We ran DFT (r2SCAN) on a (010) slab of WSnS3Te in Imm2 (8.7 Å thick layer) and found that its VBM depth below vacuum is 4.9 eV. When a (11-20) slab of HgZn2Se2Te in P3m1 (6.3 Å thick layer) is calculated with HISS, the VBM depth below vacuum is 6.2 eV. When a (010) slab of Sn3GeO8 in Immm (9.9 Å thick layer) is calculated with HSEsol, the VBM depth below vacuum is 8.4 eV. We ran hybrid DFT (HSE06) on a (11-20) slab of CdAl4Sb4S in R3m (8.7 Å thick layer) and found that its VBM depth below vacuum is 5.4 eV. When a sheet of At in Cmce (1 layer) is calculated with r²SCAN+D3(BJ), the VBM depth below vacuum is 5.9 eV. When a (010) slab of Hg3Se2Te in Cc (20.0 Å thick layer) is calculated with DFT (r2SCAN), the VBM depth below vacuum is 5.3 eV. When the (001) surface of CoGeO3 in C2/c (4.9 Å film) is calculated with GAM, the VBM depth below vacuum is 5.4 eV. We ran DFT-PBEsol on a (100) slab of Rb2AsOF5 in I4mm (11.8 Å thick layer) and found that its VBM depth below vacuum is 6.3 eV. We ran HSEsol on a sheet of SbS2 in C2/m (1 layer) and found that its VBM depth below vacuum is 5.3 eV. We ran DFT (LDA) on the (001) surface of KCN in Pmmn (15.8 Å film) and found that its VBM depth below vacuum is 6.4 eV. When a 2D slab of SnWMoS6 is calculated with hybrid DFT (HSE06), the VBM depth below vacuum is 6.3 eV. When a (100) film of MgSnN2 (about 9 Å thick ({10-10} on the underlying hexagonal axes)) is calculated with DFT (r2SCAN), the VBM depth below vacuum is 4.9 eV. We ran hybrid DFT (HSE06) on a (010) slab of BiAs3Se6 in P21/m (5.7 Å thick layer) and found that its VBM depth below vacuum is 5.7 eV. When the (11-20) surface of BaCaAs2 in P-6m2 (11.8 Å film) is calculated with hybrid DFT (HSE06), the VBM depth below vacuum is 3.0 eV. When a (100) slab of Hg4ZnS5 in I-4m2 (8.1 Å thick layer) is calculated with DFT (LDA), the VBM depth below vacuum is 5.7 eV. We ran HSEsol on a (010) slab of LiMgInO3 in Imm2 (6.4 Å thick layer) and found that its VBM depth below vacuum is 6.3 eV. We ran HISS on a (010) slab of ScNbO4 in C2/c (5.2 Å thick layer) (remark: doubtful: the cells may differ in a second way, such as a distortion that only some of them made, so their differences needn't come from the stated change) and found that its VBM depth below vacuum is 8.2 eV. When the (100) surface of MgAg2GeTe4 in I-42m (12.7 Å film) is calculated with DFT-PBEsol, the VBM depth below vacuum is 5.5 eV. We ran DFT (r2SCAN) on a 2D slab of ZrSeTe and found that its VBM depth below vacuum is 5.2 eV. When a (010) slab of Cu2GeSe2Te in Imm2 (11.9 Å thick layer) is calculated with mBEEF, the VBM depth below vacuum is 4.7 eV. When a (010) slab of MgCdSeTe in Cc (8.8 Å thick layer) is calculated with DFT-PBEsol, the VBM depth below vacuum is 5.8 eV. When a (010) slab of Ga3Al2P4Sb in Cm (5.9 Å thick layer) is calculated with hybrid DFT (HSE06), the VBM depth below vacuum is 5.8 eV. When a (001) slab of Li3Ba2TaN4 in C2/c (9.6 Å thick layer) is calculated with DFT-PBEsol, the VBM depth below vacuum is 2.5 eV. We ran hybrid DFT (HSE06) on the (010) surface of Cd3O2S in Cc (11.3 Å film) and found that its VBM depth below vacuum is 6.6 eV. We ran DFT (r2SCAN) on a (001) slab of CaV2O6 in C2/c (11.1 Å thick layer) and found that its VBM depth below vacuum is 7.1 eV. When a (110) slab of Ag2SiAs2 in I-42d (12.0 Å thick layer) is calculated with hybrid DFT (HSE06), the VBM depth below vacuum is 5.3 eV. When a 2D slab of CaI2 in R-3m (4L) is calculated with r²SCAN+D3(BJ), the VBM depth below vacuum is 6.9 eV. When the (100) surface of KAgSe in P4/nmm (17.8 Å film) is calculated with TM, the VBM depth below vacuum is 3.6 eV. We ran hybrid DFT (HSE06) on the (11-20) surface of Mg2Pb3S3Se2 in R-3m (4.0 Å film) and found that its VBM depth below vacuum is 5.8 eV. When a (100) slab of perovskite NaCoF3 (11.2 Å thick layer) is calculated with HSEsol (remark: not the ground state), the VBM depth below vacuum is 6.9 eV. We ran DFT (r2SCAN) on a (010) slab of In5NP2As2 in Cm (4.1 Å thick layer) and found that its VBM depth below vacuum is 5.6 eV. When a (010) slab of CuGeNO in Pmc21 (13.5 Å thick layer) is calculated with DFT-PBEsol, the VBM depth below vacuum is 5.7 eV.